## CdGa4Sb4Se (space group R3m)
HSE06+D3 results
formation energy: -0.3 eV/atom

## Dy3Sc2Te7 (space group C2/m)
r2SCAN meta-GGA results
formation energy: -1.5 eV/atom

## Y3Ni2Zn9 (space group Immm)
r2SCAN meta-GGA results
formation energy: -0.4 eV/atom

## Ta5Se2 (space group I4/mmm)
optB86b-vdW results
formation energy: -0.4 eV/atom

## Rh2Al9 (space group P2_1/c)
r2SCAN meta-GGA results
formation energy: -0.5 eV/atom

## Lu3Pd2Ga9 (space group Immm)
DFT (PBEsol) results
formation energy: -0.6 eV/atom

## Mg8Al8SbO8N7 (space group P1)
r2SCAN meta-GGA results
formation energy: -2.0 eV/atom

## V7Ga (space group F4_132)
r2SCAN meta-GGA results
formation energy: -0.1 eV/atom